Calculated properties

Within a mean-field microkinetic model on r2SCAN+rVV10//rev-vdW-DF2 (worse than guessing on published processes), Ni grown on Ni(111) by thermal ALD with NiCp(NO) as the precursor and NH3 as the co-reactant (doses: 10 Pa for 2 s then 100 Pa for 10 s, with 5 s purges) (remark: this model missed its lab check; the model has no sink for the precursor's carbon, so any that stays limits growth; saturation is unsure, as dense layers rebuild the surface; no growth of Ni, with solid C favoured; that may be false, as this functional puts deposition too far uphill) is found to have a net Ni deposition per ALD cycle at 200 °C of 0.0081 atoms/nm² and a net Ni deposition per ALD cycle at 300 °C of 0.012 atoms/nm².
Within a mean-field microkinetic model on r2SCAN+rVV10//rev-vdW-DF2 (worse than guessing on published processes), thermal ALD of NiSi on Ni/Si-terminated NiSi(010) (axes b < a < c) from Ni(iPr-amd)2, then SiH2I2 (doses: 10 Pa for 2 s then 100 Pa for 10 s, with 5 s purges, iPr-amd: N,N'-diisopropylacetamidinate) (remark: this model missed its lab check; growth from the precursor alone may be false; the precursor already loosens a ligand as it lands; the model has no sink for the precursor's carbon, so any that stays limits growth; some by-products' volatility is assumed; saturation is unsure, as dense layers rebuild the surface; no growth of NiSi, with solid Si3N4 favoured; that may be false, as this functional puts deposition too far uphill) is found to have a net Ni deposition per ALD cycle at 100 °C of 0.00 atoms/nm², a net Si deposition per ALD cycle at 100 °C of 0.00 atoms/nm², a net Ni deposition per ALD cycle at 300 °C of 0.00 atoms/nm² and a net Si deposition per ALD cycle at 300 °C of 0.00 atoms/nm².